Computed values

crystal & symmetry & theory & result \\
\hline
YCuZn & Pnma & r2SCAN meta-GGA & imaginary part of the dielectric constant due to interband transitions at 0.5 eV 92; imaginary part of the dielectric constant due to interband transitions at 0.75 eV 60; imaginary part of the dielectric constant due to interband transitions at 1 eV 46; imaginary part of the dielectric constant due to interband transitions at 1.25 eV 31; imaginary part of the dielectric constant due to interband transitions at 1.5 eV 20; imaginary part of the dielectric constant due to interband transitions at 2 eV 12 \\
NaLaCo$_4$P$_4$ & P4/mmm & r2SCAN meta-GGA & imaginary part of the dielectric constant due to interband transitions at 3 eV 7.8; imaginary part of the dielectric constant due to interband transitions at 5 eV 8.1 \\